First-principles data

According to HSE, Zn-site Bi (BiZn) in wurtzite ZnO (defect charge of +1) has a radial distance R of the 3 nearest O atoms from Bi of 2.19 Å, a Bi–O bond-stretching stiffness for each of the 3 O atoms closest to Bi of 9.9 eV/Å², a distance between Bi and its 4th closest O neighbour of 2.24 Å and a Bi–O stretching force constant for the 4th nearest O atom of 7.3 eV/Å².
At the r²SCAN level, Mg-site Bi (BiMg) in MgO (Fm-3m, #225) (defect charge of +1) shows a radial distance R of the 6 nearest O atoms from Bi of 2.26 Å and a Bi–O bond-stretching stiffness for each of the 6 O atoms closest to Bi of 6.5 eV/Å².